{"formula": "Bi1 Sn1", "sg": "Imm2, #44", "xc": "r²SCAN+rVV10", "width of the hyperbolic frequency range [eV]": 0.00, "mean imaginary dielectric constant ε₂ due to interband transitions at wavelengths of 800 to 2500 nm": 58}